Computed values

Crystal  System  Theory  Remark  Result
amorphous HfO$_{2}$ with 6.7×10¹⁴ OH/cm²  (cyclopentadienyl)tris(dimethylamido)zirconium adsorbed on a full inhibitor layer of (dimethylamino)trimethylsilane (bound by SiMe3(NMe2) + H* → SiC3H9* + C2H7N; 2.5 per nm²), A = 1.19 nm², P = 10 Pa  transition-state theory on HSE06-D3(BJ)//r2SCAN+rVV10  not checked against measurements; one patch of a glass that a learned potential made; with estimated vibrations  log10 of the equilibrium fractional coverage by the intact molecule, ignoring reactions (250 °C) -7.3
clean (100) surface of TiN  trihydrido(trimethylamine)aluminium adsorbed on a full inhibitor layer of butanethiol (bound by BuSH → C4H9S* + ½ H2; 5.6 per nm²), less one molecule per cell,, surface cell area 1.78 nm²  rev-vdW-DF2//r2SCAN+rVV10  not checked against measurements; its electronic state is in doubt; the adsorbed precursor has a lower state, perhaps behind a barrier; the reference layer relaxed to a lower form  molecular adsorption energy (negative if bound) -0.35 eV